DFT results

Calculations on the Bi(0001)/Zr-terminated orthorhombic perovskite-type CaZrO3(010) interface with r2SCAN+rVV10 yield an interfacial separation of 2.74 Å.
Calculations on the P42/mnm RuO2(100)/R-3m KBiS2(10-14) interface with r2SCAN+rVV10 (remark: this method failed a lab check: work of separation) yield an ideal work of separation of 0.804 J m⁻².
Calculations on In0.5625Ga0.4375P/Ge on GaAs(110) with HSE06 + SOC (remark: this method failed a lab check: barrier for electrons) yield a ΔEc (second layer relative to the first layer) of -0.180 eV.
With r2SCAN+rVV10, we obtain for Pm-3m ZrRh3(100) on P21/m ZrTe3(001) an ideal work of separation of 2.33 J m⁻², a shortest film–substrate distance of 2.55 Å and a V_CPD of -0.151 eV.